| compound | symmetry | method | remark | energy of mixing from Ga4AlP4Sb and Ga4AlN4Sb in the Imm2 structure [meV/atom] |
|---|---|---|---|---|
| Ga4AlP3NSb | Cm | PET-MAD-S 1.6 (machine-learned potential) | doubtful: the cell and its end members may not have kept one structure | 60.08 |